Calculated properties

* V2TaMoS8 in Pmm2, As substituting for S (site 4 of 4), 1 in 16: r2SCAN+D3(BJ) a-axis length 3.259 Å, cell length b 11.95 Å, lattice parameter c 5.651 Å, average distance from the dopant site to its 3 nearest neighbors 2.422 Å, ΔV/V (per-atom volumes) 1.537 %
* BiIn₃Te₆ in P2₁/m, no. 11, two-dimensional crystal, layer count 2: r2SCAN meta-GGA IP 4.57 eV
* CsY2F7 in Cmmm, O substituting for F (site 2 of 3), 1 in 21: GGA-PBEsol total spin magnetic moment of the cell 1 Bohr magnetons, maximum local spin moment 0.866 Bohr magnetons
* NbRh₂Pd in P4/mmm, no. 123, gold on the palladium site, 1 out of 8: WC (remark: doubtful: it includes the strain energy of another functional's geometry) substitution energy E_sub 0.46 eV